Relaxed structures from a DFT study of these cases:
- the reaction Sc* + F* + H(Me2amd)(g) → Sc(Me2amd)* + HF(g) (Me2amd = N,N'-dimethylacetamidinate) at a top Sc atom (originally bonded to 6 F) on ScF3(100) at its sixfold site
- the reaction Sc(Me2amd)* + 2 F* → Sc vacancy + ScF2(Me2amd)(g) (Me2amd = N,N'-dimethylacetamidinate) at a top Sc atom (originally bonded to 6 F) on ScF3(100) at its sixfold site
- the reaction Sc* + 3 F* → Sc vacancy + ScF3(g) at a top Sc atom (originally bonded to 6 F) on ScF3(100) at its sixfold site
- the reaction Sc* + 3 F* + H(Me2amd)(g) → Sc vacancy + ScF2(Me2amd)(g) + HF(g) (Me2amd = N,N'-dimethylacetamidinate) at a top Sc atom (originally bonded to 6 F) on ScF3(100) at its sixfold site
- the etch reaction ScF3(s) + H(Me2amd)(g) → ScF2(Me2amd)(g) + HF(g) (Me2amd = N,N'-dimethylacetamidinate) of bulk ScF3 (Pm-3m)
- a top Sc atom (originally bonded to 6 F) carrying 1 Me2amd (the surface has 1 F fewer; Me2amd = N,N'-dimethylacetamidinate) on ScF3(100) at its sixfold site

They can include metastable forms and reference structures, such as a clean host or a free molecule. Learned potentials proposed many of the starting structures, and made any amorphous part.

A slab (C4F89H9N2Sc30), relaxed in r2SCAN+rVV10 with the first 35 atoms held:
134
Lattice="12.7155 0 0 0 12.7155 0 0 0 32.5" pbc="T T F"
F 8.837 1.39 6.002
F 1.21 3.934 6.002
F 6.298 6.477 6
F 11.379 9.02 6.001
F 3.749 11.561 6.002
Sc 8.912 1.263 7.825
Sc 1.282 3.806 7.824
Sc 6.368 6.349 7.822
Sc 11.455 8.892 7.823
Sc 3.825 11.435 7.824
F 10.866 0.598 7.906
F 0.639 1.844 7.917
F 3.237 3.141 7.907
F 5.725 4.387 7.915
F 8.323 5.684 7.906
F 10.812 6.931 7.918
F 0.694 8.227 7.903
F 3.183 9.474 7.919
F 5.78 10.771 7.904
F 8.268 12.017 7.918
F 4.487 0.663 8.087
F 6.963 1.904 8.101
F 9.573 3.205 8.089
F 12.049 4.447 8.099
F 1.943 5.748 8.091
F 4.419 6.989 8.096
F 7.029 8.292 8.088
F 9.506 9.533 8.1
F 12.117 10.835 8.087
F 1.877 12.076 8.102
Sc 0.005 0.001 8.293
Sc 5.091 2.544 8.293
Sc 10.177 5.087 8.293
Sc 2.548 7.63 8.292
Sc 7.634 10.173 8.293
F 8.98 1.156 10.006
F 1.336 3.681 9.967
F 6.419 6.217 9.972
F 11.519 8.784 9.973
F 3.922 11.306 9.967
F 12.618 0.168 10.202
F 5.009 2.687 10.206
F 10.109 5.229 10.208
F 2.477 7.778 10.208
F 7.537 10.316 10.206
Sc 1.285 3.805 11.915
Sc 6.368 6.346 11.923
F 6.976 8.265 11.94
Sc 11.446 8.894 11.924
Sc 3.817 11.437 11.914
F 1.902 12.06 11.864
F 4.444 0.636 12.004
Sc 8.913 1.259 11.998
F 6.978 1.886 11.982
F 9.549 3.19 12.013
F 12.084 4.432 12.002
F 1.902 5.73 11.974
F 4.443 6.97 12.013
F 9.525 9.509 11.996
F 12.075 10.811 11.988
F 10.836 0.631 12.25
F 0.668 1.903 12.233
F 3.185 3.188 12.177
F 5.745 4.447 12.22
F 8.272 5.733 12.21
F 10.837 6.993 12.184
F 0.637 8.277 12.21
F 3.201 9.532 12.212
F 8.289 12.05 12.219
Sc 0.019 12.703 12.242
Sc 5.1 2.533 12.264
Sc 10.184 5.077 12.271
Sc 2.547 7.622 12.266
Sc 7.625 10.157 12.263
F 5.711 10.818 12.251
F 8.793 1.42 13.995
F 1.26 3.983 13.982
F 6.315 6.519 13.996
F 11.37 9.042 14.003
F 3.615 11.621 13.98
F 5.072 2.451 14.227
F 10.293 5.058 14.229
F 2.582 7.506 14.227
F 7.632 9.895 14.207
F 0.3 12.466 14.182
F 10.853 0.547 15.479
Sc 1.312 3.822 15.886
Sc 6.367 6.369 15.908
Sc 11.415 8.906 15.914
Sc 3.741 11.47 15.885
F 8.208 12.047 15.856
Sc 8.992 1.194 16.01
F 0.731 1.909 16.018
F 9.615 3.117 16.138
F 8.238 5.721 16.128
F 0.58 8.28 16.125
F 3.141 9.589 16.094
F 5.601 10.79 16.08
Sc 12.625 0.027 16.213
F 7.071 1.902 16.165
F 3.162 3.188 16.225
F 5.737 4.501 16.162
F 10.839 7.03 16.201
F 4.406 0.58 16.276
F 12.178 4.399 16.314
F 1.916 5.67 16.291
F 4.499 6.982 16.263
F 9.56 9.509 16.285
Sc 7.588 10.181 16.317
Sc 5.151 2.524 16.355
Sc 10.19 5.04 16.363
Sc 2.539 7.633 16.359
F 6.975 8.197 16.374
F 12.056 10.762 16.362
F 1.891 12.048 16.438
N 9.608 0.778 18.045
H 7.515 0.626 18.095
N 11.924 0.611 18.116
F 7.559 10.441 18.143
F 5.157 2.527 18.199
F 10.12 5.057 18.203
F 2.491 7.769 18.192
H 1.302 0.645 18.296
C 10.738 0.765 18.73
C 8.342 0.776 18.79
C 0.416 0.79 18.921
H 8.157 1.724 19.304
H 0.494 1.801 19.335
H 8.282 12.661 19.496
H 0.495 0.075 19.744
C 10.74 0.923 20.227
H 11.371 1.766 20.51
H 9.751 1.092 20.633
H 11.163 0.035 20.702

A slab (C4F89H9N2Sc30), relaxed in r2SCAN+rVV10 with the first 35 atoms held:
134
Lattice="12.7155 0 0 0 12.7155 0 0 0 32.5" pbc="T T F"
F 8.837 1.39 6.002
F 1.21 3.934 6.002
F 6.298 6.477 6
F 11.379 9.02 6.001
F 3.749 11.561 6.002
Sc 8.912 1.263 7.825
Sc 1.282 3.806 7.824
Sc 6.368 6.349 7.822
Sc 11.455 8.892 7.823
Sc 3.825 11.435 7.824
F 10.866 0.598 7.906
F 0.639 1.844 7.917
F 3.237 3.141 7.907
F 5.725 4.387 7.915
F 8.323 5.684 7.906
F 10.812 6.931 7.918
F 0.694 8.227 7.903
F 3.183 9.474 7.919
F 5.78 10.771 7.904
F 8.268 12.017 7.918
F 4.487 0.663 8.087
F 6.963 1.904 8.101
F 9.573 3.205 8.089
F 12.049 4.447 8.099
F 1.943 5.748 8.091
F 4.419 6.989 8.096
F 7.029 8.292 8.088
F 9.506 9.533 8.1
F 12.117 10.835 8.087
F 1.877 12.076 8.102
Sc 0.005 0.001 8.293
Sc 5.091 2.544 8.293
Sc 10.177 5.087 8.293
Sc 2.548 7.63 8.292
Sc 7.634 10.173 8.293
F 8.914 1.171 9.97
F 1.321 3.671 9.971
F 6.43 6.244 9.971
F 11.523 8.772 9.971
F 3.84 11.344 10.009
F 0.008 0.136 10.206
F 5.048 2.675 10.21
F 10.112 5.219 10.212
F 2.466 7.77 10.206
F 7.595 10.304 10.204
Sc 8.904 1.263 11.922
Sc 1.276 3.807 11.92
F 1.886 5.724 11.942
Sc 6.36 6.349 11.923
Sc 11.45 8.894 11.921
F 4.438 0.656 12.003
F 10.813 0.656 12.027
F 9.513 3.19 12.017
F 12.068 4.422 12.024
F 4.441 6.97 12.002
F 6.996 8.262 12.008
F 9.536 9.515 11.976
F 12.078 10.812 11.988
Sc 3.822 11.434 12.005
F 6.993 1.886 12.083
F 5.745 10.8 12.136
F 1.885 12.062 12.131
F 0.658 1.907 12.24
F 3.18 3.198 12.187
F 5.747 4.447 12.176
F 8.267 5.735 12.206
F 10.83 6.99 12.212
F 0.629 8.268 12.224
F 3.186 9.514 12.225
F 8.293 12.076 12.217
Sc 12.708 -0.001 12.253
Sc 5.086 2.535 12.274
Sc 10.173 5.081 12.273
Sc 2.542 7.615 12.267
Sc 7.637 10.163 12.262
F 9.017 1.349 14.003
F 1.251 3.984 13.993
F 6.288 6.464 13.998
F 11.349 9.068 13.993
F 3.905 11.543 14.004
F 5.143 2.516 14.233
F 10.222 4.987 14.237
F 2.549 7.365 14.215
F 7.739 10.025 14.218
F 12.411 12.701 14.202
F 1.852 12.084 15.549
Sc 8.961 1.254 15.917
Sc 1.294 3.845 15.902
Sc 6.348 6.353 15.911
Sc 11.418 8.926 15.901
F 3.22 9.487 15.877
F 5.695 10.83 16.026
Sc 3.726 11.444 16.03
F 10.822 7.043 16.141
F 0.572 8.277 16.106
F 8.345 12.096 16.104
F 4.438 0.614 16.193
F 7.1 1.864 16.249
F 0.611 1.975 16.152
F 3.144 3.185 16.173
F 5.767 4.475 16.178
F 8.228 5.723 16.155
Sc 0.101 12.694 16.247
F 9.578 3.112 16.279
F 12.146 4.443 16.265
F 4.489 6.932 16.305
Sc 2.541 7.644 16.331
F 6.974 8.199 16.298
F 9.574 9.511 16.333
Sc 7.588 10.179 16.338
F 12.055 10.775 16.331
F 10.81 0.623 16.413
Sc 5.113 2.507 16.367
Sc 10.183 5.087 16.37
F 1.894 5.668 16.377
H 4.845 10.485 18.096
N 2.967 11.437 18.056
F 5.082 2.567 18.207
F 10.173 5.14 18.208
F 2.495 7.901 18.162
F 7.479 10.325 18.174
N 0.924 12.541 18.176
H 12.022 1.14 18.406
C 4.028 10.731 18.779
C 1.952 11.906 18.762
C 12.671 0.515 19.028
H 3.679 9.781 19.192
H 4.474 11.34 19.568
H 12.013 12.549 19.578
H 0.431 1.195 19.739
C 1.961 11.725 20.256
H 2.278 10.715 20.508
H 0.992 11.905 20.707
H 2.683 12.41 20.71

A slab (C4F89H9N2Sc30), relaxed in r2SCAN+rVV10 with the first 35 atoms held:
134
Lattice="12.7155 0 0 0 12.7155 0 0 0 32.5" pbc="T T F"
F 8.837 1.39 6.002
F 1.21 3.934 6.002
F 6.298 6.477 6
F 11.379 9.02 6.001
F 3.749 11.561 6.002
Sc 8.912 1.263 7.825
Sc 1.282 3.806 7.824
Sc 6.368 6.349 7.822
Sc 11.455 8.892 7.823
Sc 3.825 11.435 7.824
F 10.866 0.598 7.906
F 0.639 1.844 7.917
F 3.237 3.141 7.907
F 5.725 4.387 7.915
F 8.323 5.684 7.906
F 10.812 6.931 7.918
F 0.694 8.227 7.903
F 3.183 9.474 7.919
F 5.78 10.771 7.904
F 8.268 12.017 7.918
F 4.487 0.663 8.087
F 6.963 1.904 8.101
F 9.573 3.205 8.089
F 12.049 4.447 8.099
F 1.943 5.748 8.091
F 4.419 6.989 8.096
F 7.029 8.292 8.088
F 9.506 9.533 8.1
F 12.117 10.835 8.087
F 1.877 12.076 8.102
Sc 0.005 0.001 8.293
Sc 5.091 2.544 8.293
Sc 10.177 5.087 8.293
Sc 2.548 7.63 8.292
Sc 7.634 10.173 8.293
F 8.988 1.157 9.976
F 1.352 3.677 9.97
F 6.431 6.242 9.976
F 11.536 8.803 9.963
F 3.898 11.313 9.971
F 12.637 0.125 10.214
F 5.005 2.684 10.208
F 10.074 5.176 10.206
F 2.486 7.805 10.205
F 7.538 10.301 10.209
Sc 8.915 1.261 11.929
Sc 1.289 3.815 11.924
F 1.927 5.736 11.905
Sc 6.37 6.347 11.929
Sc 11.453 8.892 11.917
Sc 3.822 11.432 11.92
F 4.465 0.633 11.995
F 6.998 1.898 11.963
F 9.544 3.176 12.048
F 12.078 4.429 11.983
F 4.456 6.989 12.001
F 7.003 8.262 12.023
F 9.533 9.533 11.963
F 1.909 12.068 11.972
F 10.829 6.977 12.093
F 12.084 10.805 12.058
F 10.813 0.639 12.225
F 0.661 1.918 12.222
F 3.189 3.175 12.234
F 5.738 4.447 12.197
F 8.268 5.72 12.214
F 0.641 8.269 12.22
F 3.199 9.533 12.225
F 5.723 10.805 12.226
F 8.28 12.076 12.19
Sc 5.102 2.531 12.266
Sc 10.187 5.079 12.268
Sc 2.551 7.618 12.265
Sc 7.64 10.164 12.272
Sc 0.016 12.714 12.295
F 8.792 1.378 13.997
F 1.239 4.129 13.96
F 6.289 6.468 14.005
F 11.278 8.866 13.965
F 3.725 11.602 13.98
F 5.236 2.412 14.224
F 10.25 5.049 14.229
F 2.609 7.448 14.225
F 7.715 10.059 14.234
F 0.096 12.609 14.235
F 0.7 1.936 15.718
Sc 8.906 1.282 15.91
Sc 1.288 3.797 15.859
Sc 6.369 6.358 15.918
Sc 11.457 8.921 15.878
F 12.11 10.758 15.91
Sc 3.814 11.433 15.885
F 3.186 3.184 15.978
F 3.212 9.543 16.045
F 0.605 8.242 16.086
F 5.684 10.792 16.126
F 8.284 12.118 16.126
F 10.765 0.659 16.173
F 9.525 3.143 16.216
F 12.143 4.407 16.244
F 5.783 4.472 16.166
F 8.241 5.738 16.164
F 10.84 7.04 16.219
F 4.475 0.561 16.251
F 4.513 6.948 16.326
F 6.999 8.207 16.285
F 9.611 9.531 16.326
Sc 0.015 0.026 16.401
F 7.062 1.879 16.385
Sc 5.1 2.526 16.354
Sc 10.203 5.091 16.375
F 1.926 5.638 16.373
Sc 2.546 7.6 16.361
Sc 7.647 10.17 16.377
F 1.995 12.042 16.375
N 0.391 1.156 18.219
H 2.1 2.418 18.208
F 4.834 2.614 18.175
H 0.485 3.229 18.237
F 10.179 5.078 18.212
F 2.455 7.873 18.18
F 7.579 10.284 18.208
N 12.434 11.788 18.321
H 0.54 9.835 18.508
H 11.473 9.954 18.455
C 1.07 2.366 18.593
C 12.391 10.438 18.817
C 0.372 0.046 18.949
H 1.138 2.517 19.673
H 12.33 10.386 19.908
H 1.711 11.713 20.236
C 1.041 12.574 20.276
H 1.616 0.729 20.579
H 0.295 12.362 21.045

A slab (C4F89H9N2Sc30), relaxed in r2SCAN+rVV10 with the first 35 atoms held:
134
Lattice="12.7155 0 0 0 12.7155 0 0 0 32.5" pbc="T T F"
F 8.837 1.39 6.002
F 1.21 3.934 6.002
F 6.298 6.477 6
F 11.379 9.02 6.001
F 3.749 11.561 6.002
Sc 8.912 1.263 7.825
Sc 1.282 3.806 7.824
Sc 6.368 6.349 7.822
Sc 11.455 8.892 7.823
Sc 3.825 11.435 7.824
F 10.866 0.598 7.906
F 0.639 1.844 7.917
F 3.237 3.141 7.907
F 5.725 4.387 7.915
F 8.323 5.684 7.906
F 10.812 6.931 7.918
F 0.694 8.227 7.903
F 3.183 9.474 7.919
F 5.78 10.771 7.904
F 8.268 12.017 7.918
F 4.487 0.663 8.087
F 6.963 1.904 8.101
F 9.573 3.205 8.089
F 12.049 4.447 8.099
F 1.943 5.748 8.091
F 4.419 6.989 8.096
F 7.029 8.292 8.088
F 9.506 9.533 8.1
F 12.117 10.835 8.087
F 1.877 12.076 8.102
Sc 0.005 0.001 8.293
Sc 5.091 2.544 8.293
Sc 10.177 5.087 8.293
Sc 2.548 7.63 8.292
Sc 7.634 10.173 8.293
F 8.916 1.159 9.983
F 1.346 3.721 9.958
F 6.455 6.236 9.97
F 11.539 8.825 10.021
F 3.859 11.356 10.038
F 12.683 0.053 10.209
F 5.05 2.681 10.211
F 10.065 5.181 10.207
F 2.441 7.764 10.204
F 7.541 10.399 10.182
Sc 8.902 1.267 11.936
Sc 1.271 3.811 11.91
Sc 6.358 6.351 11.919
F 4.434 6.927 11.921
F 9.504 9.489 11.904
F 4.394 0.675 12.04
F 9.456 3.196 12.047
F 12.042 4.369 12.001
F 1.829 5.741 11.985
F 6.957 8.291 11.96
Sc 11.454 8.895 12.019
Sc 3.821 11.436 12.049
F 10.816 0.698 12.071
F 6.974 1.841 12.078
F 0.721 1.887 12.061
F 10.876 6.952 12.142
F 12.031 10.839 12.141
F 3.198 3.262 12.194
F 5.797 4.444 12.204
F 8.273 5.789 12.233
F 3.247 9.496 12.216
Sc 7.645 10.169 12.158
F 5.773 10.846 12.176
F 1.877 12.017 12.167
F 8.332 12.057 12.241
Sc -0.001 0.013 12.263
Sc 5.082 2.543 12.273
Sc 10.17 5.083 12.262
Sc 2.55 7.615 12.261
F 0.661 8.318 12.294
F 8.952 1.294 14.042
F 1.168 3.84 13.987
F 6.257 6.584 14.002
F 11.164 8.941 14.02
F 3.94 11.499 14.05
F 12.569 0.308 14.199
F 5.161 2.529 14.228
F 10.194 4.956 14.22
F 2.738 7.302 14.181
F 7.745 10.004 14.172
F 11.948 10.895 15.591
F 0.595 8.177 15.781
Sc 1.238 3.795 15.904
Sc 6.308 6.372 15.91
F 3.173 9.489 15.857
F 1.902 12.2 15.872
Sc 8.923 1.298 15.957
F 10.729 7.073 16.033
F 3.093 3.116 16.134
F 5.713 4.509 16.099
F 8.177 5.747 16.142
Sc 11.485 8.985 16.053
Sc 7.643 10.151 16.089
Sc 3.77 11.419 16.139
F 4.53 0.599 16.165
F 5.793 10.757 16.24
Sc 12.697 12.636 16.242
F 7.073 1.882 16.295
F 0.545 1.964 16.347
F 9.53 3.146 16.278
F 12.111 4.472 16.256
Sc 10.164 5.152 16.329
F 1.915 5.613 16.292
Sc 2.502 7.633 16.267
F 8.273 12.073 16.265
Sc 5.069 2.516 16.35
F 4.504 6.998 16.393
F 7.009 8.255 16.386
F 10.736 0.644 16.454
F 9.491 9.559 16.457
N 12.072 9.507 18.039
F 3.581 11.292 17.988
F 2.269 7.834 18.092
N 0.151 11.689 18.111
F 5.049 2.683 18.182
F 10.144 5.287 18.171
H 11.142 7.627 18.22
H 0.87 0.935 18.331
C 0.056 10.463 18.64
C 11.863 8.247 18.762
H 0.066 7.664 18.867
C 0.886 12.699 18.876
H 1.937 12.441 19.021
H 11.421 8.411 19.747
H 0.416 0.188 19.842
H 1.816 10.488 19.815
C 0.77 10.201 19.936
H 0.741 9.159 20.227
H 0.353 10.81 20.742
